{"formula": "Cs2ZrF4Br2", "sg": "#123", "case": "-1% axial strain in the [001] direction", "xc": "SCAN", "remark": "doubtful: it includes the strain energy of another functional's geometry", "energy relative to the unstrained structure [meV/atom]": -1.549}
{"formula": "PbFCl-type BiOBr", "case": "-0.75% axial strain in the [100] direction", "xc": "MACE-MPA-0+D3(BJ) (machine-learned potential)", "energy relative to the unstrained structure [meV/atom]": 0.323, "stress along the uniaxial loading direction (positive for tension) [GPa]": -0.674}
{"formula": "In3GaAlSb5", "sg": "Cm", "case": "+3% biaxial strain in the (100) plane, other dimensions held", "xc": "PET-OMat-S+D3(BJ) (machine-learned potential)", "energy relative to the unstrained structure [meV/atom]": 18.39, "avg. in-plane stress (+ = tension) [GPa]": 2.793}
{"formula": "α-MoB2", "case": "(0001) plane strained biaxially by -1%", "xc": "PET-OMAD-S (machine-learned potential)", "energy relative to the unstrained structure [meV/atom]": 2.439, "avg. in-plane stress (+ = tension) [GPa]": -4.364}
{"formula": "ordered Cd0.5Hg0.5S", "sg": "#115", "case": "(001) plane strained biaxially by -0.75%", "xc": "Stillinger-Weber (force field)", "energy relative to the unstrained structure [meV/atom]": 0.906, "avg. in-plane stress (+ = tension) [GPa]": -0.772}
{"formula": "GaTe", "case": "ultrathin sheet, strained +0.5% along both in-plane axes", "xc": "PET-OMat-S (machine-learned potential)", "energy relative to the unstrained structure [meV/atom]": 0.322, "mean normal membrane stress (tension positive) [N/m]": 0.246}
{"formula": "FePtNi2", "sg": "#166", "case": "-1% axial strain in the [0001] direction", "xc": "EAM (force field)", "energy relative to the unstrained structure [meV/atom]": 0.799, "stress along the uniaxial loading direction (positive for tension) [GPa]": -2.149}
{"formula": "ZrSnS4", "case": "ultrathin sheet, strained +0.5% along both in-plane axes", "xc": "LDA", "energy relative to the unstrained structure [meV/atom]": 0.523, "mean normal membrane stress (tension positive) [N/m]": 0.437}
{"formula": "B20 CoSi", "sg": "#198", "case": "(001) plane strained biaxially by +1.2%", "xc": "MACE-MPA-0 (machine-learned potential)", "energy relative to the unstrained structure [meV/atom]": 4.205, "avg. in-plane stress (+ = tension) [GPa]": 5.099}
{"formula": "wurtzite ZnSe", "sg": "P63mc", "case": "+0.5% uniaxial strain along [0001]", "xc": "Stillinger-Weber (force field)", "energy relative to the unstrained structure [meV/atom]": 0.140, "stress along the uniaxial loading direction (positive for tension) [GPa]": 0.396}
{"formula": "Sn2GeSiO8", "sg": "Cmm2", "case": "-3% uniaxial strain along [001]", "xc": "rigid-ion Morse (force field)", "energy relative to the unstrained structure [meV/atom]": 13.66, "stress along the uniaxial loading direction (positive for tension) [GPa]": -14.39}
{"formula": "tetragonal SrTiO3", "sg": "I4/mcm", "case": "-3% biaxial strain in the (001) plane, other dimensions held", "xc": "LDA", "energy relative to the unstrained structure [meV/atom]": 32.11, "avg. in-plane stress (+ = tension) [GPa]": -16.00}